DFT results

formula; space group; functional; bulk modulus B [GPa]
HgSnS; Pmn2₁, #31; r2SCAN meta-GGA; 16
TiRu₂Pt₂Al₃; P4mm, #99; MACE-MPA-0 (machine-learned potential); 202
Rh₃Cu; P4/mmm, #123; DFT (PBEsol); 252
PdPbF₆; R3̄m, #166; DFT (PBEsol); 62
Sr₂Mg₂SiGe; P4mm, #99; HSE06 hybrid DFT; 44
ZrGaZn2; I4/mmm; HSE06 hybrid DFT; 94
Ga₃Al₂N₄P; R3m, #160; PET-OMAD-S (machine-learned potential); 153
TiZnIn₂; P4/mmm, #123; DFT (PBEsol); 96
LuAu₄; I4/mmm, #139; PET-OMAD-S (machine-learned potential); 125
Na3Eu2BiS6; C2/m; PET-OMat-S (machine-learned potential); 41
Zr2PdAu3Al2; P3m1; DFT (PBEsol); 155
HfGeTe; P4/nmm, #129; DFT (PBEsol); 106